| crystal | case | theory | remark | lower limit of log10 of the uptake rate on TiN(100) over that on SiO2 (150 °C) | lower limit of log10 of the uptake rate on TiN(100) over that on SiO2 (250 °C) | lower limit of log10 of the uptake rate on TiN(100) over that on SiO2 (350 °C) | upper limit of log10 of the uptake rate on TiN(100) over that on SiO2 (150 °C) | upper limit of log10 of the uptake rate on TiN(100) over that on SiO2 (250 °C) | upper limit of log10 of the uptake rate on TiN(100) over that on SiO2 (350 °C) |
|---|---|---|---|---|---|---|---|---|---|
| TiN(100) (bare) versus OH-terminated a-SiO2 at 4.1 per nm² | initial uptake of bis(cyclopentadienyl)ruthenium after the inhibitor pyridine (100 Pa; a layer with a one-molecule gap in each cell wherever it stays), precursor pressure of 10 Pa | transition-state theory on r2SCAN+rVV10 (no better than guessing on published processes) | this method missed its lab check on sticking probabilities; first steps on ideal surfaces, not a film's selectivity; one patch of a glass that a learned potential made; the limits are for a further step that takes 1 s or no time; the slab has a lower form; this approach missed its lab check on selectivity; uptake on TiN(100) is rough | -12.5 | -13.3 | -12.8 | -2.3 | -2.7 | -2.9 |